Calculated properties

r2SCAN with HSE06 band edges predicts that interstitial As in HfZrO4 in Cmmm (remark: a lower state may be missing) has a q_max (stable charge states) of 5 e.